Calculated properties

| Crystal | Case | Functional | Remark | ²⁹Si Fermi contact term [MHz] | Axial component b of the ²⁹Si hyperfine tensor (A∥ = a + 2b) [MHz] |
|---|---|---|---|---|---|
| c-elemental silicon | Tl$_\text{Si}$ defect, charge 0, spin 1/2, about C3v symmetry, nucleus: Si with 4 Si at 2.35 to 2.36 Å, 7.89 Å from the atom with the most spin, mean of 3 alike | DD-PBE0 on HSE06 geometries | probably depends on the cell's size; the isotropic part lacks core polarization | -1.64 | -1.55 |